{"formula": "chlorine-passivated Si0.5Ge0.5(100)-2×1 surface with a single Cl bonded to every dimer atom", "case": "etch step (*Ge)2GeCl2 → the surface without it + GeCl2(g) (GeCl2 leaving; once the site has reacted with 1 HCl), at the Ge that starts bonded to Cl at 2.17, Cl at 2.18, Ge at 2.45 and Ge at 2.46 Å, whose 2.45 Å bond breaks, whose 2.46 Å bond breaks, 1.22 nm² cell", "xc": "r2SCAN+rVV10", "remark": "includes the strain of a crowded layer; one random arrangement of the alloy", "zero-point energy correction to the activation energy [eV]": -0.06, "ZPE correction to ΔE to the separated products [eV]": -0.07}
{"formula": "α-cristobalite SiO2(101) at a hydroxyl coverage of 4.9 nm⁻² (one OH per silanol Si)", "case": "reaction O-H* + Ta(NtBu)(NMe2)3 → O-Ta(NtBu)(NMe2)2* + HNMe2 (first ligand exchange), 1.63 nm² surface cell", "xc": "r2SCAN+rVV10", "ΔZPE‡ relative to the adsorbed pre-reaction complex [eV]": -0.06, "ΔE_ZPE of the TS, referenced to infinitely separated reactants [eV]": -0.07, "ΔE_ZPE for reactant adsorption before reaction [eV]": -0.02, "ZPE(separated products) − ZPE(separated reactants) [eV]": 0.01}